rev-vdW-DF2 predicts that MnTi3O8 (R-3m) has a strong-absorption onset (α = 10 μm⁻¹) of 2.427 eV, a R(589 nm) of 27.07 %, a 589 nm refractive index of 3.167, a k at 589 nm of 0.084, a 193 nm refractive index of 2.211 and a k at 193 nm of 1.819.